Ba2IrN2 (space group I4/mmm) by r2SCAN → site magnetic moment (max.) 0.18 μ_B, net magnetization 0.07 T, abs(P(EF)) 25 %